Simulation summary

* Ta3B2, thin film exposing the (100) face, ≈9-Å-thick layer: r2SCAN WF 4.17 eV
* α-TiCl3 (space group R-3), freestanding sheet, 2-layer slab: optB88-vdW energy of cleavage 0.38 J m-2
* Cd2HgTe3 (space group Pm), substitutional In impurity at the Cd site (In_Cd) (site 4 of 4), site fraction 1/8: r2SCAN cell parameter a 8.063 Å, b lattice parameter 4.682 Å, c-axis length 11.41 Å, mean distance between the dopant and its 4 nearest neighbours 2.871 Å, relative change in volume per atom 1.511 %
* Pt2PbO4 (space group P-1), substitutional N impurity at the O site (N_O) (site 4 of 4), doped with 6.25% nitrogen: r2SCAN electronic DOS in a window of about ±0.4 eV centered on the Fermi energy 0.308 states/eV per atom
* TaSiC2(10-10) slab (space group P6_3mc), d_slab = 8.3 Å: PBE WF 4.76 eV
* Re3Se4Cl (space group P-1), freestanding sheet, 1-layer slab: HSE06@PBE ionization energy 6.72 eV
* ordered Cd0.5Zn0.5Se(010) slab (space group Cm), d_slab = 8.3 Å: PBEsol ionization energy 5.79 eV
* Mo2S3Se (space group P3m1), Cl substituting for S (site 1 of 3), 1 in 12: PBE+D3(BJ) energy of substitution 1.23 eV
* HfTiCo2Sb2(11-20) slab (space group R3m), d_slab = 4.2 Å: PBEsol mean nearest-neighbor separation 2.326 Å, distance between the top and bottom atomic planes of the slab 2.568 Å, shortest interatomic contact 2.112 Å
* ZrSSe (space group P-3m1): revPBE (remark: doubtful) electronic DOS in a window of about ±0.2 eV centered on the Fermi energy 0.242 states/eV per atom
* Hf3TiC4 (space group Pmmm): SCAN electronic DOS in a window of about ±0.4 eV centered on the Fermi energy 0.129 states/eV per atom
* WAlN2 (space group P3m1): PET-OMat-S (machine-learned potential) (remark: without LO-TO splitting) ω_max(Γ) 759 cm^-1